Simulation summary

formula & symmetry & experiment & functional & remark & result \\
\hline
SbH3 & #40 & - & rev-vdW-DF2 & - & theoretical density 2.829 g/cm³; average nearest-neighbor distance 1.738 Å; lattice constant c 5.462 Å; mean first-shell distance ⟨R⟩ for the H site 1.738 Å \\
Sn8Au2Ag3Co & #6 & - & r²SCAN & - & theoretical density 8.970 g/cm³; average nearest-neighbor distance 2.732 Å; a-axis length 7.717 Å; lattice parameter b 4.388 Å; lattice constant c 9.734 Å; β (conventional cell) 104.2 degrees \\
NaO4Cl & P42/nmc & NaO4Cl (orthorhombic, Cmcm): density 2.5 g/cm³ (single crystal) & GGA-PBEsol & - & theoretical density 2.399 g/cm³; average nearest-neighbor distance 1.636 Å; a-axis length 5.247 Å; lattice constant c 6.156 Å; mean distance between the sodium site and the 12 closest atoms 2.910 Å \\
NbTa2TiS8 & #10 & - & r²SCAN+D3(BJ) & - & theoretical density 5.449 g/cm³; average nearest-neighbor distance 2.448 Å; a-axis length 5.847 Å; lattice parameter b 3.374 Å; lattice constant c 11.73 Å; β (conventional cell) 90.06 degrees \\
BiSbS4 & #2 & - & r²SCAN+D3(BJ) & - & theoretical density 5.316 g/cm³; average nearest-neighbor distance 2.378 Å \\
MnTeO3 & #14 & - & r²SCAN & not the ground state & theoretical density 4.687 g/cm³; average nearest-neighbor distance 1.911 Å; a-axis length 7.423 Å; lattice parameter b 6.049 Å; lattice constant c 8.007 Å; β (conventional cell) 114.7 degrees \\
C16H22Se8 & #2 & - & rVV10 & - & theoretical density 2.369 g/cm³; average nearest-neighbor distance 1.276 Å; a-axis length 7.811 Å; lattice parameter b 8.319 Å; lattice constant c 10.18 Å; mean first-shell distance ⟨R⟩ for the Se site 1.907 Å \\
Pb5Se5O & #12 & - & r²SCAN & - & theoretical density 7.784 g/cm³; average nearest-neighbor distance 2.711 Å; a-axis length 13.74 Å; lattice parameter b 5.829 Å; lattice constant c 8.233 Å; β (conventional cell) 110.6 degrees \\
EuCa2Sn4 & Immm & - & GGA-PBEsol & - & theoretical density 5.674 g/cm³; average nearest-neighbor distance 3.041 Å; a-axis length 4.393 Å; lattice parameter b 4.626 Å; lattice constant c 20.36 Å; mean distance between the europium site and the 8 closest atoms 3.492 Å \\
ErSb2O4Cl & #123 & - & GGA-PBEsol & - & theoretical density 7.018 g/cm³; average nearest-neighbor distance 2.309 Å; a-axis length 3.742 Å; lattice constant c 8.622 Å; mean distance between the erbium site and the 8 closest atoms 2.332 Å \\
SrCsBr3 & #127 & - & r²SCAN & - & theoretical density 3.703 g/cm³; average nearest-neighbor distance 3.159 Å; a-axis length 8.245 Å; lattice constant c 6.072 Å; mean distance between the strontium site and the 6 closest atoms 3.021 Å \\
Rb2LiMnH6 & P-3m1 & - & GGA-PBEsol & - & theoretical density 2.763 g/cm³; average nearest-neighbor distance 1.948 Å; a-axis length 5.835 Å; lattice constant c 4.869 Å; mean distance between the rubidium site and the 18 closest atoms 3.236 Å \\
PbCoIrO6 & #163 & - & r²SCAN & - & theoretical density 8.508 g/cm³; average nearest-neighbor distance 1.931 Å; a-axis length 5.083 Å; lattice constant c 9.671 Å \\
AlInCaSe4 & #82 & - & HSE & - & theoretical density 3.951 g/cm³; average nearest-neighbor distance 2.489 Å; a-axis length 6.636 Å; lattice constant c 9.502 Å; mean distance between the calcium site and the 4 closest atoms 2.908 Å \\
ZnBe3S2Te2 & #156 & - & GGA-PBEsol & - & theoretical density 4.401 g/cm³; average nearest-neighbor distance 2.256 Å; a-axis length 3.777 Å; lattice constant c 12.57 Å; mean distance between the beryllium site and the 4 closest atoms 2.301 Å \\
Ni2CuSn3 & #167 & - & r²SCAN & - & theoretical density 8.522 g/cm³; average nearest-neighbor distance 2.544 Å; a-axis length 6.928 Å; lattice constant c 15.11 Å; mean distance between the nickel site and the 8 closest atoms 2.597 Å \\